Formula & Space group & Case & Method & Remark & Result \\
\hline
rhombohedral WHfCSi & R3m, rhombohedral & - & GGA-PBE & - & E$_{f}$ -0.31 eV atom⁻¹ \\
tetragonal Sc$_{2}$TaVO$_{8}$ (scandium tantalum vanadium oxide) & I-4, tetragonal & - & vdW-DF2 & - & computed bandgap energy 2.45 eV \\
rhombohedral Lu-Au-Al compound LuAu$_{3}$Al$_{7}$ & R-3c, rhombohedral & -0.5% [11-20] uniaxial strain & PET-OMat-S (machine-learned potential) & - & elastic strain energy 0.197 meV/atom; axial stress under uniaxial loading (tensile positive) -0.699 GPa \\
monoclinic Hf$_{3}$Zr$_{3}$SiC$_{2}$N$_{3}$ & Cm, monoclinic & - & GGA-PBEsol & - & near-Fermi-level density of states (DOS, window half-width ≈ 0.4 eV) 0.280 states/eV per atom \\
rhombohedral YNbC$_{2}$ (yttrium niobium carbide) & R-3m, rhombohedral & - & GGA-PBEsol & - & E$_{f}$ -0.51 eV atom⁻¹ \\
PtCu3 & Pm-3m & - & GGA-PBEsol & - & volume per atom 12.3 Å^3/atom \\
tetragonal Cu$_{2}$PbSnTe$_{4}$ (copper lead tin telluride) & I-4, tetragonal & +2.4% (100) biaxial strain, out-of-plane dimension fixed & GGA-PBEsol & - & mean distance to the closest neighbouring atom 2.695 Å; shortest Sn–neighbor distance in the first coordination shell 2.908 Å; longest Sn–X distance (X = first-shell neighbor) 2.912 Å \\
tetragonal Sn$_{2}$CGe & P-4m2, tetragonal & pressure: 4 GPa & GGA-PBEsol & without LO-TO splitting & highest Γ-point phonon frequency 501 cm⁻¹ \\
MgCdZnO3 & Imm2 & -1.5% uniaxial strain along [100] & GGA-PBE & without LO-TO splitting & highest Γ-point phonon frequency 539 cm⁻¹ \\
monoclinic ordered Ge$_{0.5}$Si$_{2.5}$N$_{4}$ & Pm, monoclinic & - & revPBE & - & m$_{h}$* (harmonic average over directions) 1.056 m_e \\
P2OTe2 & P4/nmm & - & PBE+D3(BJ) & - & ρ$_{calc}$ 5.637 g/cc; mean distance to the closest neighbouring atom 2.383 Å; lattice parameter a 3.716 Å; unit-cell parameter c 14.21 Å; average distance from the P site to its first coordination shell 2.415 Å \\
cubic ordered PbTe$_{0.25}$Se$_{0.75}$ & Pm-3m, cubic & -1.2% [111] uniaxial strain & GFN1-xTB (tight binding) & without LO-TO splitting & highest Γ-point phonon frequency 113 cm⁻¹ \\